When ordered Nb<sub>0.5</sub>Ta<sub>0.5</sub>Ir<sub>3</sub> [P-6m2] is calculated with PET-OMAD-S (machine-learned potential), the C<sub>44</sub> is 150.6 GPa, the Hill-averaged Poisson ratio is 0.276, the aggregate compressional wave velocity V<sub>P</sub> is 5.248 km s⁻¹, the transverse sound velocity v<sub>t</sub> of the polycrystalline aggregate is 2.921 km s⁻¹ and the Debye temperature (elastic) is 396.3 K.
When CsCuBr<sub>3</sub> [I4/mmm] is calculated with PBEsol, the C<sub>44</sub> is 10.16 GPa, the Hill-averaged Poisson ratio is 0.330, the aggregate compressional wave velocity V<sub>P</sub> is 2.279 km s⁻¹, the transverse sound velocity v<sub>t</sub> of the polycrystalline aggregate is 1.147 km s⁻¹ and the Debye temperature (elastic) is 124.5 K.
We ran PET-OMat-S (machine-learned potential) on Sc<sub>4</sub>CoAg<sub>3</sub> [P4/mmm] and found that its C<sub>44</sub> is 44.32 GPa, its Hill-averaged Poisson ratio is 0.334, its aggregate compressional wave velocity V<sub>P</sub> is 4.594 km s⁻¹, its transverse sound velocity v<sub>t</sub> of the polycrystalline aggregate is 2.293 km s⁻¹ and its Debye temperature (elastic) is 287.0 K.
When Hf<sub>4</sub>FeIr<sub>3</sub> [I4/mmm] is calculated with r2SCAN (remark: doubtful), the C<sub>44</sub> is 74.02 GPa, the Hill-averaged Poisson ratio is 0.365, the aggregate compressional wave velocity V<sub>P</sub> is 4.130 km s⁻¹, the transverse sound velocity v<sub>t</sub> of the polycrystalline aggregate is 1.903 km s⁻¹ and the Debye temperature (elastic) is 247.8 K.